Calculated properties

Q: What does a mean-field microkinetic model on optB88-vdW//rev-vdW-DF2 (worse than guessing on published processes) give for TiSi2 deposited by thermal ALD (Ti(CH3)Cl3 pulse, then SiH3Cl pulse) on Si/Ti-terminated C54-TiSi2(131) (axes a < b < c) (doses: 10 Pa for 2 s then 100 Pa for 10 s, with 5 s purges) (remark: this model missed its lab check; growth from the precursor alone may be false; the model has no sink for the precursor's carbon, so any that stays limits growth; saturation is unsure, as dense layers rebuild the surface; no growth of TiSi2, with solid SiC favoured; that may be false, as this functional puts deposition too far uphill)?
A: The net growth per cycle (GPC) of Si at 400 °C is 0.00 atoms/nm² and the net growth per cycle (GPC) of Ti at 400 °C is 0.00 atoms/nm².

Task: estimate the result of a mean-field microkinetic model on r2SCAN+rVV10//rev-vdW-DF2 (worse than guessing on published processes) for thermal ALD of ZrSi2 on Si-terminated ZrSi2(021) (axes c < a < b) from Zr(N(CH3)2)4, then Si2Cl6, then H2 (doses: 10 Pa for 2 s then 100 Pa for 10 s then 100 Pa for 10 s, with 5 s purges) (remark: this model missed its lab check; growth from the precursor alone may be false; the model has no sink for the precursor's carbon, so any that stays limits growth; self-limited growth, off the film's composition, with solid ZrN favoured; the precursor alone deposits more if its residues can form a compound; growth that counts as self-limited may still rise with the dose).
Answer: net growth per cycle (GPC) of Si at 400 °C 0.00 atoms/nm² and net growth per cycle (GPC) of Zr at 400 °C 15 atoms/nm²